compound, space group, method, compression modulus [GPa]
Ag₃PtSn₄, P2/m, PET-OMAD-S (machine-learned potential), 79